| compound | space group | case | theory | remark | enthalpy relative to the I4/mmm phase [meV/atom] |
|---|---|---|---|---|---|
| Nb₂Se₅ | Pbam, #55 | pressurized to 2 GPa | revTPSS | doubtful: it includes the strain energy of another functional's geometry | -316.9 |
| SrO2 | Cmmm | at 4 GPa | DFT (PBEsol) | - | 122.9 |